Calculated properties

Formula, Symmetry, Method, Crystal density [g/cm³], Energy relative to competing phases [meV/atom]
tetragonal F4Mn, "I41md, tetragonal", r2SCAN+U, 3.81, -114